Simulation summary

monoclinic CsKPb$_{2}$O$_{3}$ (C2, no. 5) was studied in r²SCAN, where its softest optical mode frequency at q = 0 (negative if unstable) equals 52.02 cm-1, its average high-frequency dielectric constant equals 4.359 and its n$_{∞}$ (orientational average) equals 2.088.
Within r2SCAN+D3(BJ), PdSiS4 (C2/m) is found to have a softest optical mode frequency at q = 0 (negative if unstable) of 172.1 cm-1.